Calculated properties

formula; system; theory; remark; result
amorphous InGaZnO4 of low density (5.24 g/cm³); O atom (bonded to 1 In and 2 Ga at 1.85 to 2.18 Å), defect-free, quenched sample 3; DFT (r2SCAN); "such values missed their lab check; a learned potential made the glass"; "quadrupole coupling C_Q of ¹⁷O 4.33 MHz; field-gradient asymmetry η 0.39"
a-In–Ga–Zn–O with cation ratio In:Ga:Zn = 2:1:3; "O atom (bonded to 1 In, 1 Ga and 2 Zn; 3.18 Å from the defect) at an O vacancy holding one H (charge -1; as H on metal; the missing O was bonded to 2 In and 1 Zn; nearest metals Zn at 1.8 Å, In at 2.1 Å, In at 2.3 Å, In at 3.3 Å and In at 3.4 Å)"; LAK on r2SCAN geometries; "such values missed their lab check; a learned potential made the glass; metals trap two of the electrons, and in HSE06 such forms are almost never as stable as charge +1; includes a lasting rearrangement of the glass"; quadrupole coupling C_Q of ¹⁷O -1.50 MHz
a-In–Ga–Zn–O with cation ratio In:Ga:Zn = 2:1:1; "O atom (bonded to 3 In and 1 Zn; to 2 In and 1 Zn without the defect; 3.43 Å from the defect) at an O vacancy holding one H (charge +1; as H on metal; the missing O was bonded to 1 Ga and 2 Zn; nearest metals Ga at 1.9 Å, Zn at 2.0 Å, Zn at 2.8 Å, Zn at 3.0 Å and Zn at 3.3 Å)"; LAK on r2SCAN geometries; "such values missed their lab check; a learned potential made the glass"; quadrupole coupling C_Q of ¹⁷O -1.36 MHz
amorphous Ga-Zn mixed oxide with a molar Ga-to-Zn ratio of 1:2; O atom (bonded to 1 Ga and 3 Zn at 1.92 to 2.04 Å), quenched, defect-free, sample ID 2; HSE06 on r2SCAN geometries; "such values missed their lab check; a learned potential made the glass"; quadrupole coupling C_Q of ¹⁷O 2.22 MHz
amorphous In-Ga mixed oxide with a molar In-to-Ga ratio of 2:1; O atom (bonded to 3 In at 2.05 to 2.10 Å), quenched, defect-free, sample ID 2; HSE06 on r2SCAN geometries; "such values missed their lab check; a learned potential made the glass"; quadrupole coupling C_Q of ¹⁷O 5.64 MHz
amorphous In-Zn oxide (In:Zn = 1:1); O atom (bonded to 1 In and 3 Zn at 1.88 to 2.25 Å), defect-free, quenched sample 4; HSE06 on r2SCAN geometries; "such values missed their lab check; a learned potential made the glass"; quadrupole coupling C_Q of ¹⁷O -2.20 MHz
amorphous In-Ga mixed oxide with a molar In-to-Ga ratio of 1:1; O atom (bonded to 2 In and 2 Ga at 1.90 to 2.45 Å), quenched, defect-free, sample ID 2; HSE06 on r2SCAN geometries; "such values missed their lab check; a learned potential made the glass"; quadrupole coupling C_Q of ¹⁷O -3.20 MHz
amorphous In-Zn mixed oxide with a molar In-to-Zn ratio of 1:5; "O atom (neighbours Zn at 1.97 Å (which has 4 O), Zn at 1.98 Å (5 O), Zn at 2.07 Å (4 O), In at 2.16 Å (5 O); 2.86 Å from the defect) at an O vacancy (charge +2; the missing O was bonded to 2 In and 2 Zn; nearest metals In at 1.8 Å, Zn at 2.2 Å, Zn at 2.5 Å, In at 2.9 Å and Zn at 3.2 Å)"; HSE06 on r2SCAN geometries; "such values missed their lab check; a learned potential made the glass"; "quadrupole coupling C_Q of ¹⁷O -3.65 MHz; field-gradient asymmetry η 0.31"
a-In–Ga–Zn–O with cation ratio In:Ga:Zn = 5:1:6; "O atom (bonded to 3 In and 1 Zn; 3.83 Å from the defect) at an O vacancy holding one H (charge -1; as H on metal; the missing O was bonded to 4 In; nearest metals In at 1.7 Å, In at 2.2 Å, In at 2.3 Å, In at 2.6 Å and In at 3.7 Å)"; DFT (r2SCAN); "such values missed their lab check; a learned potential made the glass; it may ionize in a larger cell; metals trap two of the electrons, and in HSE06 such forms are almost never as stable as charge +1"; "quadrupole coupling C_Q of ¹⁷O 0.77 MHz; field-gradient asymmetry η 0.42"
amorphous In-Ga-Zn oxide (In:Ga:Zn = 2:2:1); "O atom (neighbours Zn at 1.86 Å (which has 4 O), Zn at 1.86 Å (5 O), In at 2.07 Å (6 O); 2.75 Å from the defect) at interstitial H (charge -1; as H on metal; nearest metals Zn at 1.6 Å, In at 1.9 Å, In at 3.0 Å, Zn at 3.3 Å and Zn at 3.3 Å)"; HSE06 on r2SCAN geometries; "such values missed their lab check; a learned potential made the glass; usually not the lowest form at this charge; includes a lasting rearrangement of the glass"; "quadrupole coupling C_Q of ¹⁷O 4.60 MHz; field-gradient asymmetry η 0.51"
a-In–Ga–Zn–O with cation ratio In:Ga:Zn = 4:2:3; "O atom (of a hydroxyl; neighbours Ga at 1.90 Å (which has 5 O), Zn at 1.96 Å (4 O); H at 0.981 Å; 0.98 Å from the defect) at interstitial H (charge -1; as a hydroxyl; nearest metals Zn at 2.4 Å, Ga at 2.5 Å, Zn at 3.0 Å, In at 3.2 Å and Ga at 3.3 Å)"; HSE06 on r2SCAN geometries; "such values missed their lab check; a learned potential made the glass; it may ionize in a larger cell; metals trap two of the electrons, and in HSE06 such forms are almost never as stable as charge +1; includes a lasting rearrangement of the glass"; "quadrupole coupling C_Q of ¹⁷O 7.27 MHz; field-gradient asymmetry η 0.71"
a-In–Ga–Zn–O with cation ratio In:Ga:Zn = 3:1:1; "O atom (of a hydroxyl; neighbours Zn at 2.01 Å (which has 4 O), In at 2.13 Å (6 O), In at 2.63 Å (5 O); H at 0.973 Å; 0.97 Å from the defect) at interstitial H (charge -1; as a hydroxyl; nearest metals In at 2.5 Å, Zn at 2.7 Å, In at 2.7 Å, In at 2.8 Å and In at 3.1 Å)"; HSE06 on r2SCAN geometries; "such values missed their lab check; a learned potential made the glass; it may ionize in a larger cell; metals trap two of the electrons, and in HSE06 such forms are almost never as stable as charge +1; includes a lasting rearrangement of the glass"; "quadrupole coupling C_Q of ¹⁷O -6.67 MHz; field-gradient asymmetry η 0.83"
amorphous In-Zn mixed oxide with a molar In-to-Zn ratio of 1:3; O atom (bonded to 1 In and 3 Zn at 1.92 to 2.24 Å), quenched, defect-free, sample ID 3; LAK on r2SCAN geometries; "such values missed their lab check; a learned potential made the glass"; quadrupole coupling C_Q of ¹⁷O 2.52 MHz
amorphous In-Zn oxide (In:Zn = 1:2); "O atom (bonded to 4 Zn; to 2 In and 3 Zn without the defect; 3.83 Å from the defect) at an O vacancy (charge 0; the missing O was bonded to 4 In; nearest metals In at 1.7 Å, In at 1.8 Å, In at 2.5 Å, Zn at 2.9 Å and In at 2.9 Å)"; HSE06 on r2SCAN geometries; "such values missed their lab check; a learned potential made the glass; includes a lasting rearrangement of the glass"; quadrupole coupling C_Q of ¹⁷O 2.29 MHz
amorphous Ga-Zn oxide (Ga:Zn = 2:1); "O atom (bonded to 3 Ga; to 2 Ga and 1 Zn without the defect; 4.00 Å from the defect) at an O vacancy holding one H (charge +1; as H on metal; the missing O was bonded to 2 Ga and 1 Zn; nearest metals Ga at 1.8 Å, Zn at 2.2 Å, Ga at 2.8 Å, Ga at 3.1 Å and Ga at 3.3 Å)"; DFT (r2SCAN); "such values missed their lab check; a learned potential made the glass"; "quadrupole coupling C_Q of ¹⁷O 4.39 MHz; field-gradient asymmetry η 0.80"
amorphous In-Ga mixed oxide with a molar In-to-Ga ratio of 1:5; "O atom (bonded to 1 In and 2 Ga; 3.16 Å from the defect) at interstitial H (charge +1; as a hydroxyl; nearest metals In at 2.4 Å, Ga at 2.5 Å, In at 2.6 Å, Ga at 3.0 Å and Ga at 3.4 Å)"; DFT (r2SCAN); "such values missed their lab check; a learned potential made the glass"; "quadrupole coupling C_Q of ¹⁷O 4.04 MHz; field-gradient asymmetry η 0.34"